DFT results

According to transition-state theory on optB88-vdW//r²SCAN+rVV10, the reaction MoO2Cl2 → MoO2Cl* + Cl* at a full inhibitor layer of dichlorodimethylsilane (bound by SiMe2Cl2 → SiC2H6* + 2 Cl*; 2.0 per nm²) on bare W(110) slab (supercell area 1.48 nm², p<sub>gas</sub> = 10 Pa) (remark: not checked against measurements; the inhibitors move aside, over an unknown barrier; with estimated vibrations) has a log10 of the net rate per site in s⁻¹ at 250 °C, ignoring competing reactions of 4.2, a log10 of the net rate per site in s⁻¹ at 400 °C, ignoring competing reactions of 3.9 and a log10 of the net rate per site in s⁻¹ at 550 °C, ignoring competing reactions of 3.5.
At the rev-vdW-DF2//r²SCAN+rVV10 level, the surface obtained from fluorinated wurtzite ZnO(0001) (bridging F density 5.6 nm⁻²) by substituting 2 F per O at a density of 2.8 O nm⁻² (surface area of 1.08 nm² per cell) (remark: a rebuilt layer, which a real surface needn't reach; the polar slab has an unscreened field) shows a shift of the vacuum level from the unmodified surface, relative to the potential deep in the slab of 0.47 eV.
At the scalar-relativistic r²SCAN level, the isolated neutral Cu–Hg diatomic system (minimum-energy electronic state among those found) shows an E(next) − E(lowest) for the electron configurations found at R = 0.4 Å of 0.85 eV, an E(next) − E(lowest) for the electron configurations found at R = 0.45 Å of 0.05 eV, an E(next) − E(lowest) for the electron configurations found at R = 0.8 Å of 0.91 eV, an E(next) − E(lowest) for the electron configurations found at R = 0.9 Å of 0.18 eV, an E(next) − E(lowest) for the electron configurations found at R = 1 Å of 0.02 eV and an E(next) − E(lowest) for the electron configurations found at R = 1.1 Å of 0.52 eV.
At the r²SCAN level, Au on Cu's site in Cu (Fm-3m) (remark: the same calculation in PBEsol missed its lab check) shows a V<sub>rel</sub> of 7.0 Å3, a dE_f/dε for biaxial strain in the (111) plane, tension positive of -92 meV/% and a strain derivative of the defect formation energy under uniaxial tension along [100] of -12 meV/%.
According to optB88-vdW//rev-vdW-DF2, Ta(NH)Br<sub>4</sub> on N-terminated ε-TaN(10-11) (remark: the same calculation in rev-vdW-DF2 missed its lab check) has a formation energy (reference phases: Ta(s), HBr(g), NH<sub>3</sub>(g), H<sub>2</sub>(g)) of -9.30 eV.
According to ωB97X-D3(BJ), gaseous InCl2Br (name: bromodichloroindium) has a zero-point vibrational energy (ZPVE) of 0.083 eV.
At the harmonic transition-state theory on RPBE//rev-vdW-DF2 level, Ir(CH<sub>2</sub>CHCH<sub>2</sub>)(ad) + H(ad) → Ir(ad) + CH<sub>3</sub>CHCH<sub>2</sub>(ad) on Ir(211) (remark: only an estimate, as no saddle converged) shows a log₁₀(k<sub>1</sub>/s⁻¹), forward step, per site with θ = 1 for each adsorbed reactant, T = 200 °C of 1.9, a log₁₀(k<sub>1</sub>/s⁻¹), forward step, per site with θ = 1 for each adsorbed reactant, T = 300 °C of 3.8, a log₁₀(k<sub>1</sub>/s⁻¹), forward step, per site with θ = 1 for each adsorbed reactant, T = 400 °C of 5.2 and a log₁₀(k_−1/s⁻¹), reverse step, per site with θ = 1 for each reacting adsorbate, T = 300 °C of 9.5.
At the PBE0-D3(BJ)/SMD//B3LYP-D4 level, water attack on cluster-modeled Al<sub>2</sub>O<sub>3</sub> (Al(OH)F(H<sub>2</sub>O)-OAl(OH)<sub>2</sub>(H<sub>2</sub>O)) with Al-O bond rupture in aqueous solution (hydrolysis in pure H₂O, 3 explicit waters in addition to the reactants) (remark: this method missed its lab check; includes the metal's uptake of water; the metal may hold too few waters; forms with a further bridge, which can be much lower, were left out) shows a Gibbs free energy of association of the separated reactants into the reactant complex at 25 °C of -15.8 kJ/mol, a Gibbs energy of the transition state relative to the separated reactants (Al-O breaks and H transfer, 25 °C) of 17.0 kJ/mol and a ΔG of the product complex vs. separated reactants (25 °C) of -8.3 kJ/mol.
At the HSE06 ΔSCF on r²SCAN geometries level, a Mg-on-Hf substitution in baddeleyite-type hafnium oxide (charge 0, atom: O with 1 O at 1.50 Å, 1 Mg at 2.06 Å and 1 Hf at 2.19 Å, 2.1 Å from the defect) (remark: such values missed their lab check) shows an O 1s BE shift referenced to the same crystallographic site in the pristine host of 2.27 eV and an O 1s core-level shift with respect to the site-averaged pristine bulk value of 2.01 eV.
According to rev-vdW-DF2//r²SCAN+rVV10, the reaction H* + H* → H2(g) (recombinative desorption) at an adatom and the nearest rest atom (N-H and Ga-H) on H-passivated GaN(0001) (2×2) surface with N adatoms (A = 1.05 nm² per surface cell) (remark: not checked against measurements) has a reaction energy ΔE<sub>r</sub> to the isolated products of 2.79 eV, an E<sub>rxn</sub>, adsorbed final state, no desorption of 2.65 eV and a ΔE<sub>des</sub> of the gaseous product of 0.13 eV.
At the scalar-relativistic Hartree-Fock level, the isolated neutral Ge–Ag diatomic system (lowest-energy state found, separate α and β spatial orbitals) (remark: unlike r2SCAN's) shows a N<sub>α</sub> − N<sub>β</sub> at R = 1.6 Å of 3, a N<sub>α</sub> − N<sub>β</sub> at R = 1.8 Å of 3, a N<sub>α</sub> − N<sub>β</sub> at R = 2 Å of 3 and a N<sub>α</sub> − N<sub>β</sub> at R = 2.2 Å of 3.
According to ωB97M(2)//PBE0-D3(BJ), the gas-phase reaction Sb(CF3)Cl2 → SbCl2 + CF3 has a BDE at 298 K of 223.8 kJ/mol.
According to ωB97M-V//r²SCAN+rVV10, HfCl4 adsorbed on diamond(100)-(2×1), with one H on each dimer atom (coverage 0.99 per nm², intact) (remark: not checked against measurements) has an E<sub>ads</sub> (negative for stable adsorption) of -0.47 eV.
According to transition-state theory on rev-vdW-DF2//r²SCAN+rVV10, the reaction C2F3O2* + H* → CF3COOH at a full inhibitor layer of CF3COOH (bound by CF3COOH + OH* → C2O2F3* + H2O; 3.6 per nm²) on amorphous Al<sub>2</sub>O<sub>3</sub> with 7.2×10¹⁴ OH/cm² (A = 1.11 nm² per cell) (remark: r2SCAN+rVV10 missed its lab check on layers' densities and losses; one patch of a glass that a learned potential made; the slab has a lower form) has an Arrhenius activation energy of the forward reaction at 250 °C of 0.71 eV, a log10(k<sub>f</sub>/s⁻¹) at 250 °C of 6.3, a log10 of the rate constant of the reverse reaction in s⁻¹ at 250 °C of 12.5, an E<sub>A</sub> (Arrhenius) for volatile product desorption at 250 °C of 0.66 eV and a log10 of the desorption rate constant of the gaseous product in s⁻¹ at 250 °C of 11.1.
According to HSE, O on As's site in In3AlAs4 (P-43m) (an ordered alloy) (remark: spin-orbit coupling matters here, and is left out; this method missed its lab check) has a (+1/−1) transition level above the valence band of 0.79 eV and a (+1/−1) transition level below the conduction band of 0.25 eV.
At the ωB97M-V//ωB97X-D3(BJ) level, O loss from ReO<sub>2</sub>Cl<sub>2</sub>⁺ to give ReOCl<sub>2</sub>⁺ in the gas phase (remark: not checked against measurements; a ground state's spin is unsure) shows a D(0 K) of 5.58 eV.
At the transition-state theory on HSE06-D3(BJ)//r²SCAN+rVV10 level, the reaction O-H* + Ru(tmm)(CO)3 → O-Ru(CO)3(tmm·H)* (Ru(tmm)(CO)3 = tricarbonyl(trimethylenemethane)ruthenium) at a full inhibitor layer of (dimethylamino)trimethylsilane (bound by SiMe3(NMe2) + H* → SiC3H9* + C2H7N; 3.0 per nm²) on hydroxylated monoclinic ZrO2(-111), with 4.5 bridging OH per nm² (1.33 nm² cell, gas at 10 Pa) (remark: not checked against measurements; from a constrained structure, not a true saddle; with estimated vibrations) shows a log10 k<sub>fwd</sub> (k<sub>fwd</sub> in s⁻¹, adsorbed reactant) at 250 °C of -27.9.
At the scalar-relativistic MP2 level, an isolated pair of neutral Ge and La atoms (lowest electronic state found, relative to the separate atoms) (remark: not checked against measurements) shows an interatomic potential energy U(r) at r = 1 Å of 202.8 eV, an interatomic potential energy U(r) at r = 1.1 Å of 135.0 eV, an interatomic potential energy U(r) at r = 1.2 Å of 90.93 eV, an interatomic potential energy U(r) at r = 1.3 Å of 61.16 eV, an interatomic potential energy U(r) at r = 1.4 Å of 40.76 eV and an interatomic potential energy U(r) at r = 1.8 Å of 5.664 eV.
According to r²SCAN, SnNb3S6 (P63/mcm) (r2SCAN structure) has an areal ballistic conductance for transport normal to the (0001) plane of 0.0476 ×10¹⁵ S/m², an areal ballistic conductance for transport normal to the (10-10) plane of 0.250 ×10¹⁵ S/m², an areal ballistic conductance for transport normal to the (11-20) plane of 0.250 ×10¹⁵ S/m² and an areal ballistic conductance for transport normal to the (10-11) plane of 0.237 ×10¹⁵ S/m².
At the PBE0-D3(BJ) level, gaseous CoCp(CO)(SMe2) (remark: a ground state's spin is unsure) shows a total dipole moment of 2.76 D, an ε<sub>HOMO</sub> of -5.10 eV, a computed ΔE<sub>HOMO</sub>-LUMO of 4.64 eV, a zero-point vibrational energy (ZPVE) of 449.8 kJ/mol, a standard molar entropy at 298 K of 458 J/(mol K) and a harmonic wavenumber of the most intense infrared absorption of 2041 cm⁻¹.
At the HSE level, (Sc, V) co-doped monoclinic ZrO<sub>2</sub> (P21/c) with 3.12% Sc and 3.12% V on the cation sites (stress-free, Zr<sub>30</sub>ScVO<sub>64</sub> SQS supercell, one configuration) (remark: not checked against measurements) shows a smallest pseudocubic lattice constant of 5.142 Å, a b<sub>pc</sub> (a<sub>pc</sub> ≤ b<sub>pc</sub> ≤ c<sub>pc</sub>) of 5.171 Å and a maximum pseudocubic lattice parameter of 5.340 Å.
At the r²SCAN level, an O atom (bonded to 1 In and 3 Zn; 2.81 Å from the defect) at an O vacancy holding one H (charge +1; as H on metal; the missing O was bonded to 2 In and 2 Zn; nearest metals Zn at 2.0 Å, Zn at 2.1 Å, In at 2.1 Å, In at 2.4 Å and Zn at 3.4 Å) in amorphous InZnO_x (In/Zn = 1/2) (remark: such values missed their lab check; a learned potential made the glass) shows a ¹⁷O quadrupolar coupling constant C_Q of -2.43 MHz and an EFG tensor asymmetry of 0.84.
According to LAK on r²SCAN geometries, an O atom (bonded to 3 Ga; 2.66 Å from the defect) at an O vacancy (charge 0; the missing O was bonded to 3 Ga; nearest metals Ga at 1.3 Å, Ga at 1.7 Å, Ga at 2.4 Å, Ga at 3.3 Å and Ga at 3.7 Å) in amorphous Ga2O3 (remark: such values missed their lab check; a learned potential made the glass) has a ¹⁷O quadrupolar coupling constant C_Q of 4.88 MHz.
According to ωB97M-V//ωB97X-D3(BJ), the gas-phase dissociation ZrCl3(StBu)⁻ → ZrCl2(StBu) + Cl⁻ (remark: not checked against measurements) has a D(0 K) of 3.03 eV.